{"formula": "polar orthorhombic (Pca21) HfO₂ with Sc on 6.25% of the cation sites and compensating vacancies on 1.56% of the O sites", "case": "clamped to the polar phase's (111) plane at -1% biaxial strain, in its own lowest orientation, one quasi-random Hf30Sc2O63 cell", "xc": "r²SCAN+rVV10", "remark": "not checked against measurements", "pseudocubic lattice parameter, shortest axis [Å]": 5.007, "middle pseudocubic lattice parameter [Å]": 5.039, "longest edge of the pseudocubic cell [Å]": 5.199}
{"formula": "α-cristobalite SiO₂(101) surface with 4.9 single silanol groups per nm²", "case": "band of the O-H stretch of weakly hydrogen-bonded OH bonded to Si (one mode per cell) at the reacting site before the step O-HfCl3* + NH3 → O-HfCl2(NH2)* + HCl (earlier: HfCl4 binds at O-H and loses Cl as HCl), 1.6 nm² cell", "xc": "r²SCAN+rVV10", "bond length averaged over the stretching bonds [Å]": 0.963, "Cartesian spring constant between the bonded atoms along the internuclear axis [eV/Å²]": 49.5, "d(H···O) [Å]": 2.48}
{"formula": "aqueous cleavage of the B-O bond of B(OH)F-OSi(OH)₃ (a cluster model of borosilicate glass) by HF₂⁻ with NH₄⁺", "case": "3 further explicit waters, etchant at 1 mol/L, its parts already together, associative path", "xc": "r²SCAN-D4/SMD//B3LYP-D4", "remark": "this method missed its lab check; rough, as its top isn't a saddle", "effective activation Gibbs energy at 25 °C (maximum rise above the lowest preceding minimum, reactants and off-path minima included) [kJ mol⁻¹]": 49.3, "per-bond log10 TST rate (rate in s⁻¹) for 1 M preassociated etchant at T = 25 °C": 4.2}
{"formula": "hydroxylated m-HfO₂(-111) surface with 2.3 nm⁻² terminal OH, 2.3 nm⁻² bridging OH and 2.3 nm⁻² H₂O", "case": "reaction O-H* + MoO2Cl2 → O-MoO2Cl* + HCl (first ligand exchange), 1.31 nm² cell", "xc": "HSE06-D3(BJ)//r²SCAN+rVV10", "theoretical thin-slab band gap including surface states before the reaction [eV]": 5.85, "ε_HOMO of the starting slab relative to the vacuum level [eV]": -7.28, "E_LUMO of the slab vs. vacuum (before the step) [eV]": -1.43}
{"formula": "amorphous 3:1:1 indium-gallium-zinc oxide", "case": "In atom (bonded to 5 O; 3.64 Å from the defect) at an O vacancy with one H 3.6 Å away (charge -1; as H on metal; the missing O was bonded to 2 In and 1 Zn; the metals nearest to the vacant site are In at 1.6 Å, In at 2.1 Å, In at 2.2 Å, Zn at 2.6 Å and Zn at 3.1 Å)", "xc": "LAK on r²SCAN geometries", "remark": "such values missed their lab check, which had only other elements; a learned potential made the glass; it may ionize in a larger cell; metals trap two of the electrons, and in HSE06 such forms are almost never as stable as charge +1", "C_Q (e²qQ/h) of ¹¹⁵In [MHz]": 183}
{"formula": "amorphous In-Zn oxide (In:Zn = 1:5)", "case": "O atom (bonded to 2 In and 2 Zn; 2.87 Å from the defect) at an O vacancy holding one H (charge -1; as H on metal; the missing O was bonded to 2 In and 2 Zn; nearest metals Zn at 1.8 Å, In at 2.3 Å, In at 2.4 Å, Zn at 2.7 Å and Zn at 3.6 Å)", "xc": "r²SCAN", "remark": "such values missed their lab check; a learned potential made the glass; it may ionize in a larger cell; metals trap two of the electrons, and in HSE06 such forms are almost never as stable as charge +1", "¹⁷O quadrupole coupling constant (C_Q) [MHz]": 2.60, "η (EFG)": 0.20}
{"formula": "non-crystalline Ga-Zn oxide of metal composition Ga:Zn = 2:1", "case": "O atom (bonded to 2 Ga and 1 Zn; 3.07 Å from the defect) at an O vacancy (charge 0; the missing O was bonded to 2 Ga and 1 Zn; nearest metals Ga at 1.5 Å, Ga at 1.6 Å, Zn at 2.4 Å, Zn at 3.1 Å and Ga at 3.2 Å)", "xc": "LAK on r²SCAN geometries", "remark": "such values missed their lab check; a learned potential made the glass", "¹⁷O quadrupole coupling constant (C_Q) [MHz]": 5.62}
{"formula": "zinc-blende CdS", "sg": "F-43m, No. 216", "case": "Pd_Cd", "xc": "r²SCAN", "Bader charge on Pd for defect charge state q = +1 [e]": 0.57, "Bader charge on Pd for defect charge state q = 0 [e]": 0.50, "Bader charge on Pd for defect charge state q = -1 [e]": 0.31}
{"formula": "tetragonal TaP", "sg": "I4₁md, No. 109", "case": "freestanding (100) thin film (t = 1.83 nm), 11 atomic layers", "xc": "PBEsol on rescaled r²SCAN geometries", "remark": "functionals differ widely on its moments", "N(EF) [states/(eV atom)]": 0.270}
{"formula": "the reaction SiH3N(CH3)2* → SiH2N(CH3)2* + H* on Si-terminated MnP-type RhSi(011) (axes b < a < c) precovered with 3.8 CH2CHCH2 per nm²", "case": "1.58 nm² cell", "xc": "rev-vdW-DF2", "remark": "the layer has a lower arrangement that the search missed; the layer rearranges into a higher form than its reference, and a lower one may exist", "dTS(Si-H), breaking bond [Å]": 1.98, "imaginary frequency of the transition state (magnitude, rigid slab) [cm-1]": 210, "net atomic Bader charges summed over the adsorbate in the transition state [e]": 0.07, "ZPE correction to Ea,fwd [eV]": -0.03}
{"formula": "amorphous In-Ga-Zn oxide (In:Ga:Zn = 1:4:1)", "case": "Ga atom (bonded to 4 O; 3.23 Å from the defect) at an O vacancy (charge +2; the missing O was bonded to 1 In and 2 Ga; nearest metals Ga at 2.6 Å, In at 2.6 Å, Ga at 2.8 Å, Ga at 3.0 Å and Ga at 3.2 Å)", "xc": "HSE06 on r²SCAN geometries", "remark": "such values missed their lab check; a learned potential made the glass", "gallium-71 quadrupolar coupling C_Q [MHz]": -11.6}
{"formula": "(001)-oriented polar orthorhombic Hf₀.₅Zr₀.₅O₂ (space group Pca2_1) between short-circuited (0001)-oriented titanium electrodes", "case": "8 cation planes thick, ordered alloy, hcp Ti strained to fit the film, abrupt single-domain model, polarization counted from cubic fluorite, polarized from bottom to top, with one O moved from the film's outermost layer into the electrode at the bottom interface, one per 79 Å², neutral cell, planes counted from the interface that the polarization points away from", "xc": "r²SCAN+rVV10", "remark": "not checked against measurements; the film became distorted at an interface", "LDOS at EF (cation plane 1) [per eV per cation]": 0.13, "LDOS at EF (cation plane 2) [per eV per cation]": 0.018, "LDOS at EF (cation plane 3) [per eV per cation]": 0.0020, "LDOS at EF (cation plane 4) [per eV per cation]": 0.00022, "LDOS at EF (cation plane 5) [per eV per cation]": 0.00065, "LDOS at EF (cation plane 6) [per eV per cation]": 0.0073}